First-principles data

| Crystal | Case | Functional | Remark | Result |
|---|---|---|---|---|
| hydroxylated monoclinic ZrO2(-111), with 4.5 bridging OH per nm² | etch step HF(g) → F (on 1 Zr) + H (on 1 O) (HF splitting its H-F bond, starting over Zr and O), 1.33 nm² surface cell | HSE06-D3(BJ)//r2SCAN+rVV10 | - | calculated band gap of the thin slab before the reaction step, including surface states 5.54 eV; HOMO level of the slab before the etch step (E$_{vac}$ = 0) -7.23 eV; E$_{LUMO}$ − E$_{vac}$ of the slab before reaction -1.69 eV; calculated thin-slab energy gap with the products still on the surface, taking surface states into account 5.54 eV |
| a-SiO$_{2}$ (4.1 OH/nm²) | etch step (*O)3SiF + HCl(g) + H2O(g) → (*O)2SiClF + *OH + H2O(g) (HCl breaking the Si-O back bond, with H2O as the proton's relay), Si site with initial bond lengths Si-F 1.58 Å and Si-O 1.60, 1.61, 1.63 Å, breaking the 1.63 Å bond, 1.45 nm² cell | r2SCAN+rVV10 | one patch of a glass that a learned potential made; one site of one small amorphous model; the reference surface relaxed to a lower form; the surface is metastable, as it has a lower form | calculated band gap of the thin slab before the reaction step, including surface states 6.22 eV; calculated electronic band gap of the thin slab model at the end of the step, including surface states, with any evolved gas removed 6.22 eV |
| 4H-SiC(0001) with a monolayer of OH (one on each top-layer Si) | etch step (*C)3Si(OH) + HF(g) + H2O(g) → (*C)3SiF + H2O(g) + H2O(g) (HF replacing OH, with H2O as the proton's relay), 0.98 nm² surface cell | r2SCAN+rVV10 | on the hexagonally stacked one of this polytype's two terraces | calculated band gap of the thin slab before the reaction step, including surface states 2.78 eV; calculated electronic band gap of the thin slab model at the end of the step, including surface states, with any evolved gas removed 2.78 eV |
| otherwise clean Si(001)-2×1, with its top layer of Ge | reaction CH(CH3)2* → H* + C3H6(g) (β-hydride elimination; the group's β H atom goes to a surface Ge atom that is two bonds from its site) at the two atoms of one dimer (Ge-CH(CH3)2 and Ge-H), 2.36 nm² cell | HSE06-D3(BJ)//r2SCAN+rVV10 | its k-points omit Γ, so the gap may be too wide | calculated thin-slab band gap including surface states before the reaction 1.29 eV; E$_{HOMO}$ (slab, vs. vacuum, before reaction) -5.34 eV; vacuum-referenced LUMO level of the slab prior to the reaction -4.05 eV; calculated energy gap of the thin slab including surface states at the reaction's saddle point 1.17 eV |
| GaN(10$\bar{1}$0) (clean surface) | etch step CH2F2(g) → CH2F (on 1 N) + F (on 1 Ga) (CH2F2 breaking its C-F bond), 0.99 nm² surface cell | HSE06-D3(BJ)//r2SCAN+rVV10 | - | calculated band gap of the thin slab before the reaction step, including surface states 2.82 eV; HOMO level of the slab before the etch step (E$_{vac}$ = 0) -6.32 eV; E$_{LUMO}$ − E$_{vac}$ of the slab before reaction -3.50 eV; calculated E$_{gap}$ (thin slab, incl. surface states, TS) 2.28 eV; calculated thin-slab energy gap with the products still on the surface, taking surface states into account 2.92 eV |
| amorphous Si3N4 with 4.3 NH2 and 4.3 NH per nm² | etch step (*N)3SiF + HCl(g) → (*N)2SiClF + *NH (HCl breaking the Si-N back bond), at the Si that starts bonded to F at 1.61, N at 1.74, N at 1.74 and N at 1.75 Å, whose 1.74 Å bond breaks, 1.16 nm² cell | r2SCAN+rVV10 | one patch of a glass that a learned potential made; one site of one small amorphous model; the surface is metastable, as it has a lower form | calculated band gap of the thin slab before the reaction step, including surface states 3.86 eV |
| a-Si$_{2}$N$_{2}$O slab carrying 1.7 NH$_{2}$, 3.4 OH and 3.4 NH per nm² of surface | etch step (*NH)2(*O)Si(OH) + HF(g) → (*NH)2(*O)SiF + H2O(g) (HF replacing OH, with a neighbouring group of the surface as the proton's relay), Si site with initial bond lengths Si-O 1.62, 1.66 Å and Si-N 1.70, 1.73 Å, breaking the 1.62 Å bond, 1.18 nm² cell | HSE06-D3(BJ)//r2SCAN+rVV10 | one patch of a glass that a learned potential made; one site of one small amorphous model; the surface is metastable, as it has a lower form | calculated band gap of the thin slab before the reaction step, including surface states 5.19 eV; HOMO level of the slab before the etch step (E$_{vac}$ = 0) -6.25 eV; E$_{LUMO}$ − E$_{vac}$ of the slab before reaction -1.06 eV |
| Ge(100)-(2×1), with one H on each dimer atom | etch step (*Ge)2(*GeH)GeH + HCl(g) → (*Ge)(*GeH)GeHCl + *GeH (HCl breaking the Ge-Ge back bond), 1.28 nm² cell | HSE06-D3(BJ)//r2SCAN+rVV10 | its k-points omit Γ, so the gap may be too wide | calculated band gap of the thin slab before the reaction step, including surface states 1.75 eV; HOMO level of the slab before the etch step (E$_{vac}$ = 0) -5.11 eV; E$_{LUMO}$ − E$_{vac}$ of the slab before reaction -3.36 eV; calculated E$_{gap}$ (thin slab, incl. surface states, TS) 1.68 eV; calculated thin-slab energy gap with the products still on the surface, taking surface states into account 1.78 eV |
| Si(110):H (1 H per top Si) | etch step (*Si)(*SiH)SiF2 + HF(g) + HF(g) → (*SiH)SiF3 + *SiH + HF(g) (HF breaking the Si-Si back bond, with a second HF as the proton's relay; once the site has reacted with 1 HF), 1.25 nm² surface cell | HSE06-D3(BJ)//r2SCAN+rVV10 | its k-points omit Γ, so the gap may be too wide | calculated band gap of the thin slab before the reaction step, including surface states 2.49 eV; HOMO level of the slab before the etch step (E$_{vac}$ = 0) -5.75 eV; E$_{LUMO}$ − E$_{vac}$ of the slab before reaction -3.26 eV; calculated electronic band gap of the thin slab model at the end of the step, including surface states, with any evolved gas removed 2.55 eV; highest occupied energy level of the slab relative to vacuum after the reaction step and removal of any gaseous product -6.03 eV; position of the slab's lowest empty electronic level after the step and loss of any gaseous product (vacuum level set to zero) -3.48 eV |
| strained H:Si(001)-2×1 (ε$_{∥}$ = −3.0%) | neutral Pb atom on Si's site, 2.22 nm² supercell | HSE06-D3(BJ)//r2SCAN+rVV10 | its k-points omit Γ, so the gap may be too wide | calculated gap of the thin slab with its surface states (with Pb in the top atomic layer) 1.55 eV; highest occupied level of the slab (with Pb in the top atomic layer, relative to vacuum) -5.12 eV; lowest unoccupied level of the slab (with Pb in the top atomic layer, relative to vacuum) -3.57 eV; calculated gap of the thin slab with its surface states (with Pb in the second atomic layer) 1.55 eV; highest occupied level of the slab (with Pb in the second atomic layer, relative to vacuum) -5.10 eV; lowest unoccupied level of the slab (with Pb in the second atomic layer, relative to vacuum) -3.55 eV |
| clean InP(110) | reaction SiH4(g) → SiH3* + H* (dissociative adsorption; SiH3 goes to the P atom and H to the In atom) at two bonded surface atoms (bare In and bare P), 1.47 nm² cell | r2SCAN+rVV10 | its k-points omit Γ, so the gap may be too wide | calculated thin-slab band gap including surface states before the reaction 1.96 eV; calculated energy gap of the thin slab including surface states at the reaction's saddle point 1.98 eV; calculated E$_{LUMO}$ − E$_{HOMO}$ of the thin slab with the products on the surface (surface states counted) 2.03 eV |
| strained H:Si(001)-2×1 (ε$_{∥}$ = +1.5%) | neutral Sn atom on Si's site, 2.44 nm² supercell | HSE06-D3(BJ)//r2SCAN+rVV10 | its k-points omit Γ, so the gap may be too wide | calculated gap of the thin slab with its surface states (with Sn in the sixth atomic layer) 1.69 eV; highest occupied level of the slab (with Sn in the sixth atomic layer, relative to vacuum) -5.23 eV; lowest unoccupied level of the slab (with Sn in the sixth atomic layer, relative to vacuum) -3.53 eV; calculated gap of the thin slab with its surface states (with Sn in the ninth atomic layer) 1.69 eV; highest occupied level of the slab (with Sn in the ninth atomic layer, relative to vacuum) -5.22 eV; lowest unoccupied level of the slab (with Sn in the ninth atomic layer, relative to vacuum) -3.53 eV |
| bixbyite-structured Y$_{2}$O$_{3}$ (111) surface without adsorbates | etch step Cl2(g) → Cl (on 1 O) + Cl (on 3 Y) (Cl2 breaking its Cl-Cl bond), 1.94 nm² surface cell | HSE06-D3(BJ)//r2SCAN+rVV10 | - | calculated band gap of the thin slab before the reaction step, including surface states 4.36 eV; HOMO level of the slab before the etch step (E$_{vac}$ = 0) -6.38 eV; E$_{LUMO}$ − E$_{vac}$ of the slab before reaction -2.01 eV; calculated thin-slab energy gap with the products still on the surface, taking surface states into account 3.56 eV |
| H-covered AlN(0001) | neutral In atom on Al's site, H on three top atoms in four, 1.00 nm² cell | HSE06-D3(BJ)//r2SCAN+rVV10 | includes a rearrangement of the surface; its k-points omit Γ, so the gap may be too wide | calculated gap of the thin slab with its surface states (with In in the third atomic layer) 4.63 eV; highest occupied level of the slab (with In in the third atomic layer, relative to vacuum) -8.53 eV; lowest unoccupied level of the slab (with In in the third atomic layer, relative to vacuum) -3.90 eV; calculated gap of the thin slab with its surface states (with In in the fifth atomic layer) 4.61 eV; highest occupied level of the slab (with In in the fifth atomic layer, relative to vacuum) -8.61 eV; lowest unoccupied level of the slab (with In in the fifth atomic layer, relative to vacuum) -3.99 eV |
| fluorinated β-Ga2O3(010), with 2.9 terminal F and 8.7 bridging F per nm² | etch step HF(g) → F (on 1 Ga) + H (on 1 O) (HF splitting its H-F bond, starting over Ga and O), 1.37 nm² cell | HSE06-D3(BJ)//r2SCAN+rVV10 | the surface is metastable, as it has a lower form | calculated band gap of the thin slab before the reaction step, including surface states 4.51 eV; HOMO level of the slab before the etch step (E$_{vac}$ = 0) -9.85 eV; E$_{LUMO}$ − E$_{vac}$ of the slab before reaction -5.34 eV; calculated E$_{gap}$ (thin slab, incl. surface states, TS) 4.51 eV; calculated thin-slab energy gap with the products still on the surface, taking surface states into account 4.48 eV |